Task: estimate the PBEsol result for interfacial diffusion of Br at the Rh(111)/α-Al2O3(0001) coincidence interface with Al termination (surface cell ratio 3:1, misorientation 30°, ε1 = -2.2% and ε2 = -2.2% in Al2O3) (remark: the same calculation in r2SCAN missed its lab check; an idealized interface; the cell's two interfaces act on each other across the thin layer).
Answer: energy of substitutional Br relative to the lowest-energy Br configuration there 0.28 eV and energy of the Br–vacancy complex on Rh sites above the most stable Br configuration there 0.00 eV